Computed values

- LuNi₂B₂C (lutetium nickel borocarbide) (space group I4/mmm), (100) face, 5.1 Å film: DFT (r2SCAN) electron work function 4.3 eV
- Nb₂CN(101̄0) surface (space group R3̄m), 5.4 Å film: DFT (PBE) electron work function 3.9 eV
- Sn3H, sheet, with Cl for the outermost H: DFT (PBE) electron work function 6.2 eV
- HfZr₂N₃(001) surface (space group I4/mmm), 6.8 Å film: DFT (PBE) electron work function 2.1 eV
- ordered Hf₀.₅Ti₀.₅Si(010) surface (space group Pmc2₁), 10.3 Å film: DFT (PBE) electron work function 3.9 eV
- WSiC₂(112̄0) surface (space group P3m1), 9.3 Å film: DFT (PBE) electron work function 4.6 eV
- ordered Ta₀.₅Nb₀.₅N(100) surface (space group Imm2), 5.8 Å film: DFT (LDA) electron work function 4.4 eV
- Ti3CoPd2Ge3 (space group Amm2), (010) surface, 22.9 Å film: DFT (PBE) electron work function 3.9 eV
- Sr (strontium), (101̄0)-cut slab, about 11 Å thick: DFT (PBEsol) electron work function 2.6 eV
- NbAsP, (100) film, about 8 Å thick (on the ordered crystal's own axes), with Si for the outermost As: DFT (r2SCAN) electron work function 3.9 eV
- ordered ZrSi₀.₅Ge₀.₅(100) surface (space group Pmn2₁), 5.7 Å film: DFT (PBEsol) electron work function 3.8 eV
- Na₂Zn(101) surface (space group I4/mcm), 9.0 Å film: DFT (r2SCAN) electron work function 2.7 eV
- CoPtSi₂(100) surface (space group Pmn2₁), 10.3 Å film: DFT (r2SCAN) electron work function 4.8 eV
- SrNi₂Ge₂(100) surface (space group I4/mmm), 6.2 Å film: DFT (PBEsol) electron work function 3.7 eV
- C49 TiSi2 (space group Cmcm), (001) surface, 3.6 Å film: DFT (LDA) electron work function 4.5 eV [measured: TiSi2 (Fddd): work function = 3.95 eV]
- ordered Hf₀.₅Zr₀.₅N(010) surface (space group C2/m), 6.5 Å film: DFT (PBE) electron work function 3.3 eV